Computed values

ordered Hf0.75Zr0.25O2 (Cmmm) by hybrid DFT (HSE06) → theoretical band gap 5.09 eV